## Tl2Cr2PbO8 (R-3m), Co substituting for Cr, 1 in 4
DFT (r2SCAN) results
cell length a: 5.716 Å
unit-cell edge length c: 21.59 Å
average of the 4 shortest interatomic distances from the doping site: 1.652 Å
lattice volume change on a per-atom basis: -1.683 %

## Ti4Co7Ge6 (No. 229), Hf-for-Ti substitution (Hf_Ti), substituted fraction x = 1/8
DFT-PBEsol results
cell length a: 7.585 Å
average of the 12 shortest interatomic distances from the doping site: 2.740 Å
lattice volume change on a per-atom basis: 0.991 %

## ordered Rb0.5Na0.5PbSb0.5As0.5 (No. 8)
PET-MAD-S 1.6 (machine-learned potential) results
Voigt–Reuss–Hill shear modulus: 13.24 GPa
isotropic Young's modulus in the Voigt–Reuss–Hill (VRH) scheme: 33.13 GPa
highest zone-center phonon frequency of the computed cell: 168.8 cm-1
formation energy referenced to the P3m1 phases of RbNaPb2As2 and RbNaPb2Sb2: 7.716 meV atom⁻¹
Poisson's ratio (Voigt–Reuss–Hill average): 0.251
vL (polycrystal): 2.616 km s⁻¹

## NbOBr2, Sb-for-Nb substitution (Sb_Nb) in a sheet, substituted fraction x = 1/8
mTASK results
ionization energy: 5.61 eV

## Hf3Cu2Al7 (C2/m), Mn substituting for Cu, 1 in 6
DFT (r2SCAN) results
DOS within ~0.4 eV of EF: 0.319 states/eV per atom

## YAP (YAlO3), Pd-for-Al substitution (Pd_Al), x_Pd = 25%
WC results
calculated max. energy gap near EF: 2.729 eV
calculated energy gap between occupied and unoccupied states: 0.566 eV

## gamma-LiFeO2 (No. 141), (001) facet, 6.1 Å slab
DFT (LDA) results
DOS within ~0.2 eV of EF: 0.483 states/eV per atom
spin polarisation of the electronic states near the Fermi level: -38.12 %
largest local spin magnetic moment μ_spin: 3.459 μB

## ordered MgS0.5Te0.5 (No. 160), (11-20) facet, 8.5 Å slab
PBEsol+SOC results
electron affinity: 3.34 eV

## Bi3SbSeTe5 (No. 160), As-for-Se substitution (As_Se), substituted fraction x = 1/4
r2SCAN+rVV10 results
calculated max. energy gap near EF: 0.509 eV
calculated energy gap between occupied and unoccupied states: 0.000 eV

## TiV2NiSi2 (No. 166)
hybrid DFT (HSE06) results
DOS within ~0.4 eV of EF: 0.530 states/eV per atom

## HfGa2-type TiAl2, (001) facet, 6.0 Å slab
EAM (force field) results
surface energy: 1.08 J m-2

## GeS (No. 63)
r2SCAN+D3(BJ) results
theoretical density: 3.626 g/cm³
mean nearest-neighbour distance: 2.237 Å
average bond length from Ge to its 4 closest atoms: 2.356 Å
measured: GeS (amorphous): density = 3.31 g/cm³